First-principles data

GGA-PBEsol run on tetragonal LaBC (#107), neutral vacancy on the C sublattice (V_C), 24 atoms/cell finished: density of states within about 0.4 eV of the Fermi level = 0.427 states/eV per atom
GGA-PBEsol run on trigonal TaNbWP₃ (#156) finished: density of states within about 0.4 eV of the Fermi level = 0.343 states/eV per atom